Computed values

When Al2Co3Cu3Ni2 [Pm] is calculated with r2SCAN meta-GGA, the density of states within about 0.2 eV of the Fermi level is 0.668 states/eV per atom, the spin polarisation near the Fermi level is -51.11 % and the largest spin moment on one atom is 2.033 μB.
When Al3PdSr [I4mm] is calculated with PET-OMat-S (machine-learned potential), the energy of formation is -0.54 eV per atom.